Crystal, Symmetry, Case, Method, Remark, Result
bare GaN (10-10) substrate, -, "C atom (in C4H13N2Si; bonded to 3 H and N; C-N 1.45 Å; one of 2 alike) of reacted SiH(NMe2)3 (split into C4H13N2Si (on Ga and N) and C2H6N (on Ga)), 1.01 nm⁻² coverage", r²SCAN+rVV10, other products may be lower, minimum C–H bond length 1.09 angstrom; length of the longest carbon–hydrogen bond 1.10 angstrom; z − z(top heavy atom of the adsorbate-free surface) 2.8 angstrom
zinc-blende GaAs, F-43m, "O on As's site next to O on As's site, charge +2, C2v symmetry, local vibrational mode: the highest of 6, shared by the defect's O and O", DFT (r2SCAN), -, ¹⁶O → ¹⁸O isotope shift of the harmonic frequency (both defect O atoms substituted) -23.6 cm^-1
dinickel silicide (Ni2Si), Pnma, "interstitial Fe diffusion, c > a > b", DFT (r2SCAN), -, QTAIM (Bader) net atomic charge of Fe at the saddle point -0.23 e; transition-state iron magnetic moment 2.03 Bohr magnetons; relaxation volume at the saddle point 20.4 Å^3; minimum Fe-Si distance at the transition state 2.12 angstrom; minimum Fe-Ni distance at the transition state 2.15 angstrom
molybdenum monophosphide (MoP), P-6m2, "V_Mo–F complex, F with 2 Mo and 4 P neighbors", PBEsol on rescaled r²SCAN geometries, not checked against measurements, "interstitial F–vacancy binding energy without zero-point correction (positive = attractive) 2.17 eV; Eb(F–vacancy) for interstitial F (positive = bound, incl. r²SCAN ZPE) 2.19 eV"
amorphous In-Ga-Zn-O (In:Ga:Zn = 4:2:3), -, "O atom (bonded to 3 In and 1 Ga; to 2 In and 1 Ga without the defect; 3.74 Å from the defect) at an O vacancy holding one H (charge -1; as H on metal; the missing O was bonded to 2 In and 1 Ga; nearest metals In at 1.8 Å, In at 1.8 Å, Ga at 2.1 Å, In at 3.1 Å and Ga at 3.2 Å)", HSE06 on r²SCAN geometries, "such values missed their lab check; a learned potential made the glass; it may ionize in a larger cell; metals trap two of the electrons, and in HSE06 such forms are almost never as stable as charge +1", ¹⁷O quadrupole coupling C_Q (eQV_zz/h) 4.20 MHz
C_Si near the interface of 4H-SiC(11-20) capped with nitrided SiO2, -, "0.9 Å into the 4H-SiC from interface 1, at a site bonded to 1 C + 2 N + 1 O", HISS, one site in one model; the same calculation in HSE06 missed its lab check, effective Hubbard correlation energy U of the defect at charge +1 0.79 eV; effective Hubbard correlation energy U of the defect at charge 0 3.33 eV; effective Hubbard correlation energy U of the defect at charge -1 0.85 eV
amorphous InGaZnO4 with 6.9 OH/nm², -, "band of the bend of OH bonded to Mo (mixed with the torsion of OH bonded to Mo; one mode per cell) at the reacting site after the step O-MoO2Cl* + H2O → O-MoO2(OH)* + HCl (earlier: MoO2Cl2 binds at O-H and loses Cl as HCl), cell area 1.2 nm²", r²SCAN+rVV10, "not checked against measurements; one small patch, and a learned potential made the glass; the product may have lower forms", "infrared intensity I⊥ (per cell, field perpendicular to the surface plane) 13 km/mol"
cubic yttrium sesquioxide, Ia-3, "pair made of O-site N and Y-site Hf, charge -1, spin 1/2, on the Y site with 6 O at a mean 2.28 Å, about C1 symmetry, nucleus: Y with 6 O at 2.28 to 2.36 Å, with the most spin", hybrid DFT (HSE06), "hardly checked against measurements for such a metal; the orbital term is left out, and may be large; the isotropic part lacks core polarization", smallest-magnitude principal value of the ⁸⁹Y hyperfine tensor -43.8 MHz; yttrium-89 principal hyperfine coupling of intermediate magnitude -44.1 MHz; ⁸⁹Y HFC principal value (largest in magnitude) -50.2 MHz
bare monoclinic HfO2(-111), -, "intact adsorbed BuSH, coverage 0.76 per nm²", r²SCAN on r²SCAN+rVV10 geometries, -, E_vac(with adsorbate) − E_vac(without adsorbate) -0.34 eV
"bare WC(0001), ending in W", -, "ordered monolayer of the amine C4H11N (R-NH2 → RNH2*, R = butyl), 4.55 molecules per nm², 1 per cell", BEEF-vdW on rev-vdW-DF2 geometries, this kind of calculation missed its lab check; such changes were mostly too negative, work function change upon coating -2.71 eV
diamond-cubic Ge, Fd-3m, "In on Ge's site next to Si on Ge's site, at the measured lattice, charge -1, C3v symmetry, local vibrational mode: the highest of 2, 2-fold degenerate", hybrid DFT (HSE06), -, "harmonic vibrational frequency (64-site supercell, single k-point) 404 cm^-1"
(V_O + H) near the interface of amorphous SiO2 with overlying orthorhombic HfO2(100), -, "in orthorhombic HfO2, 0.7 Å from interface 1", TASK, one site in one model; shallow levels aren't counted; the passivant doesn't stay bonded at the defect; the defect moves or rebonds away from this site; its depth differs with its charge, stable charge q for EF at the VBM of orthorhombic HfO2 3 e; q_stable at EF = E_CBM of orthorhombic HfO2 -1 e